Simulation summary

- In-Ga-Zn oxide (amorphous, 3:1:2 metal atomic ratio), In atom (bonded to 5 O; to 6 O without the defect; 2.63 Å from the defect) at an O vacancy (charge 0; the missing O was bonded to 1 In, 1 Ga and 2 Zn; nearest metals Ga at 1.7 Å, Zn at 1.8 Å, Zn at 1.9 Å, In at 2.6 Å and Ga at 3.3 Å): DFT (r2SCAN) (remark: not checked against measurements; a learned potential made the glass; with the core hole its sign may differ) In 1s BE shift (initial state only) vs. mean In BE of the defect-free film 0.41 eV, change in the atom's initial-state In 1s binding energy on introducing the defect 0.20 eV
- (Sr, Ti)-codoped w-GaN with Sr on 8.33% and Ti on 8.33% of cation sites, stress-free, Ga40Sr4Ti4N48 SQS supercell, one configuration: r²SCAN+rVV10 (remark: not checked against measurements) static dielectric constant in the c-plane, strain-clamped 11.10, c-axis static dielectric constant, strain-clamped 13.18